Simulation summary

* isolated slab with 3 metal-atom layers built from bulk ferroelectric Pca21 Hf0.5Zr0.5O2 in the (001) orientation, polar c axis, alternating Hf/Zr planes, (1×2) surface cell, 1 O²⁻ added to the positive face and as many removed from the negative face per 53 Å²: r2SCAN+rVV10 (remark: not checked against measurements) energy of the crystal that it was cut from relative to the bulk monoclinic (P21/c) phase 39.3 meV per cation